DFT results

MACE-MPA-0 (machine-learned potential) predicts that ZnSiO3 in R32 has an elastic constant C44 of 78.93 GPa.
PET-OMat-S (machine-learned potential) gives the Zr-Ga-Sn compound Zr₆GaSn in P6̄m2 an elastic constant C44 of 48.68 GPa.